formula  functional  Hirshfeld charge of Ir in the first reactant [e]  length of the carbon–hydrogen bond that reacts in the second reactant [Å]  BO_Mayer(C–H) of the reacting bond in reactant 2  charge on the carbon centre in the second reactant by Hirshfeld partitioning [e]
the gas-phase oxidative addition IrCp + CH4 → IrH(CH3)Cp  ωB97X-D3(BJ)  0.05  1.10  1.00  -0.17